formula, space group, functional, remark, "E_mix (ref. SrBiF5 and CaBiF5, both C2/c) [meV per atom]"
SrCaBi2F10, "C2, no. 5", DFT-HSE06, doubtful: it includes the strain energy of another functional's geometry, 2.232